{"compound": "slab model of the monoclinic Hf₀.₅Zr₀.₅O₂ (110) surface (P21/c, free-standing, 8 cation layers)", "system": "Hf/Zr alternating plane by plane, after adsorption of 1 HCl per side per 38 Å² cell", "method": "r2SCAN+rVV10", "remark": "not checked against measurements; sensitive to the arrangement of H", "mean cation–anion bond length in cation layer 7 (numbered from the higher-vacuum-level side) [Å]": 2.139, "mean cation–anion bond length in cation layer 8 (numbered from the higher-vacuum-level side) [Å]": 2.131}